First-principles data

Task: estimate the r²SCAN result for a neutral manganese-on-palladium antisite (site 2 of 4) in Ga2Pd9Mn (space group P4/mmm, No. 123) (relative to the pure elements, supercell of 48 atoms) (remark: not the ground state).
Answer: formation energy -0.88 eV

Q: What does HSE give for Zn13Al2Cd9O24 (space group Cm, No. 8) (close dopant pair)?
A: The calculated widest gap near the Fermi level is 0.757 eV and the calculated gap between filled and empty levels is 0.000 eV.

Task: estimate the optB86b-vdW result for Mg8Ca (space group I4/mmm, No. 139).
Answer: density of states within about 0.4 eV of the Fermi level 0.491 states/eV per atom

Task: estimate the r²SCAN result for Hf3C2 (space group C2/m, No. 12).
Answer: density of states within about 0.4 eV of the Fermi level 0.439 states/eV per atom

Task: estimate the r²SCAN result for a neutral lead vacancy (site 3 of 8) in Pb8S3Se3Te2 (space group Pm, No. 6) (relative to the pure elements, supercell of 32 atoms) (remark: doubtful: the cells may differ in a second way, such as a distortion that only some of them made, so their differences needn't come from the stated change).
Answer: formation energy 2.32 eV

Q: What does r²SCAN give for the (010) surface of Ba2CaWO6 (space group C2/m) (5.9 Å film)?
A: The surface energy is 1.04 J/m².

Q: What does r²SCAN give for the (010) surface plane of AlCdCuTe3 (space group Cm, No. 8) (film thickness 6.5 Å)?
A: The surface energy is 0.35 J/m².

Q: What does BEEF-vdW give for a substitutional mercury impurity at the cadmium site in CdNi4Pr (space group F-43m, No. 216) (site fraction 1/4) (remark: doubtful: it includes the strain energy of another functional's geometry)?
A: The substitution energy is 0.46 eV.

Task: estimate the GGA-PBEsol result for a neutral zirconium-on-nickel antisite (5-fold site) in Ni3PtZr2Si4 (space group P-4m2, No. 115) (40 atoms per supercell).
Answer: density of states within about 0.4 eV of the Fermi level 0.526 states/eV per atom

Q: What does GGA-PBEsol give for a substitutional gold impurity at the rhodium site in In5RhCe (space group P4/mmm, No. 123) (site fraction 1/4)?
A: The largest spin moment on one atom is 0.549 μB.

Task: estimate the DFT-LDA result for a neutral selenium vacancy in ZrSSe (space group P63mc, No. 186) (24 atoms per supercell) (remark: doubtful: the moment doesn't fit the electron count, so bands are partly filled on this k-mesh).
Answer: net spin moment of the cell 1.746 μB and largest spin moment on one atom 0.483 μB

Task: estimate the r²SCAN+D3(BJ) result for the (100) surface of TiW3N4 (space group Imm2) (4.3 Å film).
Answer: work function 4.16 eV

Task: estimate the r²SCAN result for a neutral Hg-on-Se antisite (next to 3 Cd and 1 Hg) in PbCd2Hg2Se5 (space group P1) (30-atom cell, from the pure elements) (remark: doubtful: it includes the strain energy of another functional's geometry).
Answer: formation energy 2.11 eV

Task: estimate the MACE-MPA-0+D3(BJ) (machine-learned potential) result for a substitutional gold impurity at the zirconium site in monoclinic ZrO2 (site fraction 1/8).
Answer: substitution energy 12.02 eV

Q: What does r²SCAN give for a substitutional titanium impurity at the vanadium site in scheelite-type VLuO4 (space group I41/a, No. 88) (site fraction 1/4)?
A: The net spin moment of the cell is 1 μB and the largest spin moment on one atom is 0.159 μB.

Q: What does MACE-MPA-0 (machine-learned potential) give for a neutral magnesium vacancy (site 1 of 3) in Y3Mg5 (space group Cmmm, No. 65) (yttrium-rich, 32 atoms/cell)?
A: The formation energy is 1.12 eV.

Q: What does BEEF-vdW give for a neutral gallium vacancy in Ga2Te5 (space group C2/m, No. 12) (tellurium-rich, 35 atoms/cell) (remark: doubtful: it includes the strain energy of another functional's geometry)?
A: The formation energy is 1.28 eV.

Task: estimate the r²SCAN result for Zn3CdHg2S6 (space group P1).
Answer: transverse speed of sound in a polycrystal 2.066 km/s and elastic Debye temperature 244.9 K

Task: estimate the SevenNet-l3i5 (machine-learned potential) result for the (100) surface plane of IrLaGeN (space group P4/nmm, No. 129) (film thickness 6.0 Å).
Answer: surface energy 1.17 J/m²

Task: estimate the EAM (force field) result for Pt8PdNi7 (space group C2/m, No. 12) (large pair separation).
Answer: interaction energy of the pair (negative for attraction) 0.000 eV

Task: estimate the GGA-PBEsol result for AuPd8Fe2 (space group C2/m, No. 12).
Answer: volume 14.4 Å³ per atom

Q: What does rev-vdW-DF2 give for an ultrathin sheet of Sn2S2SeTe (space group Pm, No. 6) (2-layer-thick film) (remark: doubtful)?
A: The work function is 5.81 eV.

Task: estimate the HSE result for a substitutional nitrogen impurity at the oxygen site (5-fold site) in PdCaO3 (space group Cmcm, No. 63) (site fraction 1/30).
Answer: calculated widest gap near the Fermi level 2.522 eV, calculated gap between filled and empty levels 2.522 eV, net spin moment of the cell 1 μB and largest spin moment on one atom 0.770 μB

Task: estimate the SCAN result for a neutral tantalum-on-lithium antisite in TaLiNa2S4 (space group P-42m, No. 111) (relative to the pure elements, supercell of 32 atoms) (remark: doubtful: it includes the strain energy of another functional's geometry).
Answer: formation energy 2.72 eV